Computed values

Compound & Symmetry & Case & Functional & Result \\
\hline
RbBe4As3 & P4/mmm & lattice parameters set to CsBe4As3 values & PBEsol & shear modulus (Hill average) 28.55 GPa; Young's modulus (Hill average) 69.25 GPa; elastic constant C11 127.0 GPa; elastic constant C12 2.14 GPa; elastic constant C13 13.97 GPa \\
Mg5S4Te & I-4 & - & SevenNet-0 (machine-learned potential) & shear modulus (Hill average) 17.67 GPa; Young's modulus (Hill average) 47.05 GPa; elastic constant C11 65.56 GPa; elastic constant C12 34.17 GPa; elastic constant C13 39.57 GPa; elastic constant C33 61.23 GPa \\
NbMo & Pm-3m & - & PET-OMAD-S (machine-learned potential) & shear modulus (Hill average) 56.79 GPa; Young's modulus (Hill average) 155.7 GPa; energy relative to the Imm2 structure -26.36 meV/atom; Poisson's ratio (Hill average) 0.371; longitudinal speed of sound in a polycrystal 5.365 km/s; transverse speed of sound in a polycrystal 2.429 km/s \\
Fe2Ni3Pd4 & C2/m & - & EAM (force field) & shear modulus (Hill average) 46.83 GPa; Young's modulus (Hill average) 128.1 GPa; Poisson's ratio (Hill average) 0.368; longitudinal speed of sound in a polycrystal 4.706 km/s; transverse speed of sound in a polycrystal 2.152 km/s; elastic Debye temperature 306.9 K \\